We ran r2SCAN on the As_N defect (site 1 of 3) in monoclinic AlGa3N3P (space group Pm, #6) (1 out of 12) and found that its lattice parameter a is 5.540 Å, its unit-cell parameter b is 3.374 Å, its lattice parameter c is 5.866 Å, its average bond length at the dopant site (4 nearest neighbors) is 2.320 Å and its atomic volume change ΔΩ/Ω0 is 4.834 %. We ran LDA on CsICl6 (space group R-3m) (remark: without LO-TO splitting) and found that its maximum zone-center phonon frequency (no LO-TO splitting) is 271 1/cm. We ran BEEF-vdW on tetragonal Br4Cs2I2Th (space group I4/mmm, #139) (remark: doubtful: the cell and its end members may not have kept one structure) and found that its alloy formation enthalpy from the Fm-3m parent compounds Cs2ThI6 and Cs2ThBr6 is 2.506 meV/atom. When the v_O^{0} defect (site 2 of 2) in rhombohedral CaO8Ti4 (space group R-3m, #166) (26-atom supercell) is calculated with PBEsol, the density of states N(E) averaged over approximately EF ± 0.4 eV is 0.479 states/eV per atom. When a (100)-oriented tetragonal Co2Nb2Rh surface (space group P4/mbm, #127) (film thickness 6.7 Å) is calculated with r2SCAN, the surface energy σ is 2.9 J/m². When the Ga_Zn defect (next to 4 Al, 4 Hf and 4 Zn) in orthorhombic Al3Hf2Zn3 (space group Pmmm, #47) (1 out of 12) is calculated with r2SCAN, the lattice parameter a is 4.029 Å, the unit-cell parameter b is 4.029 Å, the lattice parameter c is 8.005 Å, the average bond length at the dopant site (12 nearest neighbors) is 2.857 Å and the atomic volume change ΔΩ/Ω0 is 0.074 %. We ran HSE03 on the (110) surface of Ra2SrPtO6 (space group Fm-3m) (6.1 Å film) (remark: doubtful: it includes the strain energy of another functional's geometry) and found that its surface energy σ is 0.7 J/m². We ran r2SCAN+SOC on a (100)-oriented tetragonal CuIr surface (space group P4/nmm, #129) (film thickness 10.8 Å) (remark: doubtful: it includes the strain energy of another functional's geometry) and found that its surface energy σ is 2.5 J/m².